With Boltzmann equation in r²SCAN, we obtain for tetragonal silver magnesium aluminum telluride (AgMg₂AlTe₄) [I4̄, tetragonal] (temperature: 300) a lattice thermal conductivity (κ_xx + κ_yy + κ_zz)/3 at room temperature in r2SCAN of 2.94 W m-1 K-1, a lattice contribution to the thermal conductivity along the least conducting axis at room temperature, calculated by solving the BTE with the r²SCAN functional of 2.69 W m-1 K-1, a r2SCAN Boltzmann-transport lattice thermal conductivity anisotropy (highest/lowest direction) at room temperature of 1.14, a mean relative phonon linewidth at room temperature (BTE, r2SCAN) of 1.44 % and an off-diagonal fraction κ_OD/κ_L at room temperature (BTE, r2SCAN) of 2.45 %.

With r²SCAN, we obtain for cubic calcium cobalt silicide (Ca₃Co₄Si₄) [I4̄3m, cubic] a net magnetization of 0.00 Bohr magnetons per atom.

Calculations on rhombohedral Eu₂SbI [R3̄m, rhombohedral] with r²SCAN yield a density of 6.13 g/cc, a formation energy with respect to competing phases of 1 meV per atom and a cohesion energy of 3.56 eV per atom.

Calculations on 6H hexagonal perovskite Ba₃Cr₂MoO₉ with r²SCAN yield a largest atomic magnetic moment of 2.22 Bohr magnetons, a magnetisation μ_0M of 0.00 T and an energy advantage of parallel spin alignment over the best alternative arrangement of -99 meV per magnetic atom.